DFT results

Task: estimate the GGA-PBEsol result for YGa$_2$BN$_4$ [#8].
Answer: hole eff. mass (directional harmonic avg.) 1.408 mₑ

Task: estimate the GGA-PBEsol result for rutile TiO$_2$ (-1.5% biaxial strain in the (001) plane).
Answer: hole eff. mass (directional harmonic avg.) 2.297 mₑ
When unstrained TiO2 (anatase, I41/amd) is measured, the hole mass is 0.8 m_e (298 K).

Q: What does rev-vdW-DF2 give for Ga2AlBN4 [P3m1]?
A: The hole eff. mass (directional harmonic avg.) is 0.834 mₑ.

Q: What does GGA-PBE give for ordered In$_{0.5}$Ga$_{0.5}$P [#115]?
A: The hole eff. mass (directional harmonic avg.) is 0.151 mₑ, the G$_{Hill}$ is 39.01 GPa, the Young's modulus (Voigt–Reuss–Hill average) is 97.99 GPa, the elastic stiffness c11 is 125.8 GPa and the elastic stiffness c12 is 24.59 GPa.

Task: estimate the mBJ result for delafossite TaAgN$_2$ [#166] (+2% biaxial strain in the (0001) plane).
Answer: hole eff. mass (directional harmonic avg.) 0.454 mₑ

Q: What does r²SCAN give for Ga6AlSb7 [Imm2]?
A: The hole eff. mass (directional harmonic avg.) is 0.078 mₑ.

Q: What does LDA give for MgTe [F-43m]?
A: The hole eff. mass (directional harmonic avg.) is 0.394 mₑ.

Q: What does GGA-PBEsol give for a freestanding sheet of MoCrO$_6$?
A: The hole eff. mass (directional harmonic avg.) is 1.160 mₑ.

Task: estimate the GGA-PBEsol result for a freestanding sheet of BiAgCl$_4$ (+4% uniaxial strain along a shortest lattice vector, other dimensions held) (remark: doubtful).
Answer: hole eff. mass (directional harmonic avg.) 1.329 mₑ

Task: estimate the PBE+D3(BJ) result for GeSi4C5 [Cm] (at 12 GPa).
Answer: hole eff. mass (directional harmonic avg.) 0.486 mₑ

Task: estimate the r²SCAN result for Sn$_2$NiPtZr$_2$ [#160] (+3% uniaxial strain along [1-100], other dimensions held).
Answer: hole eff. mass (directional harmonic avg.) 0.505 mₑ

Q: What does GGA-PBE give for InGaSTe [Pm] (+2.4% biaxial strain in the (001) plane, other dimensions held) (remark: doubtful)?
A: The hole eff. mass (directional harmonic avg.) is 1.415 mₑ.

Task: estimate the GGA-PBEsol result for TlInSeTe [Ima2] (+2% biaxial strain in the (010) plane).
Answer: hole eff. mass (directional harmonic avg.) 0.337 mₑ, strain energy per atom 3.464 meV/atom and direction-averaged in-plane stress σ$_{ip}$ (positive for tension) 1.031 GPa

Task: estimate the GGA-PBE result for ordered CdSe$_{0.25}$Te$_{0.75}$ [#156] (-2% biaxial strain in the (0001) plane) (remark: doubtful: the gap is so narrow that the bands may be inverted).
Answer: hole eff. mass (directional harmonic avg.) 0.117 mₑ

Task: estimate the GGA-PBEsol result for AuLi$_2$KO$_2$ [#107] (remark: doubtful).
Answer: hole eff. mass (directional harmonic avg.) 1.919 mₑ

Task: estimate the GGA-PBEsol result for MgSr$_2$TeO$_6$ [#12] (remark: doubtful).
Answer: hole eff. mass (directional harmonic avg.) 1.557 mₑ